Simulation summary

Q: What does r2SCAN+rVV10 give for a free-standing (011) film of 12 cation layers cut from polar orthorhombic (Pca21) HfO2 (polar axis c, with 1 × (F⁻ added on the positive face and O replaced by F on the negative face) per 37 Å² cell) (remark: not checked against measurements)?
A: The change from the bulk in the spacing between cation layers 1 and 2 (counted from the polarization's positive face) is -21.7 %, the change from the bulk in the spacing between cation layers 2 and 3 (counted from the polarization's positive face) is 10.6 %, the change from the bulk in the spacing between cation layers 3 and 4 (counted from the polarization's positive face) is -2.8 %, the change from the bulk in the spacing between cation layers 4 and 5 (counted from the polarization's positive face) is 1.7 %, the change from the bulk in the spacing between cation layers 5 and 6 (counted from the polarization's positive face) is -0.8 % and the change from the bulk in the spacing between cation layers 6 and 7 (counted from the polarization's positive face) is 0.4 %.

Task: estimate the r2SCAN+rVV10 result for a free-standing (010) film of 6 cation layers cut from polar orthorhombic (Pca21) Hf0.5Zr0.5O2 (polar axis c, Hf and Zr in alternate planes, at -1.5% biaxial strain, bare) (remark: this method missed its lab check).
Answer: change from the bulk in the spacing between cation layers 1 and 2 (counted from the surface, mean of both faces) -2.7 %, change from the bulk in the spacing between cation layers 2 and 3 (counted from the surface, mean of both faces) 0.2 % and change from the bulk in the spacing between cation layers 3 and 4 (counted from the surface, mean of both faces) -0.5 %

Q: What does r2SCAN+rVV10 give for a freestanding ZrO₂ membrane with (001) faces and 6 cation layers, derived from the polar oIII polymorph (Pca2_1) (polar axis c, in-plane lattice relaxed, with areas as cut, with 1 × (OH⁻ added on the positive face and H⁺ added on the negative face) per 27 Å² cell) (remark: not checked against measurements)?
A: The change from the bulk in the spacing between cation layers 1 and 2 (counted from the polarization's positive face) is -3.9 %, the change from the bulk in the spacing between cation layers 2 and 3 (counted from the polarization's positive face) is -0.3 %, the change from the bulk in the spacing between cation layers 3 and 4 (counted from the polarization's positive face) is -0.5 %, the change from the bulk in the spacing between cation layers 4 and 5 (counted from the polarization's positive face) is 0.7 % and the change from the bulk in the spacing between cation layers 5 and 6 (counted from the polarization's positive face) is -1.2 %.